Simulation summary

monoclinic In₄AlP₃SbAs (Pm); r2SCAN meta-GGA (remark: doubtful: it includes the strain energy of another functional's geometry); ΔE_mix vs. R3m In₄AlP₃As₂ and R3m In₄AlP₃Sb₂ 3.740 meV/atom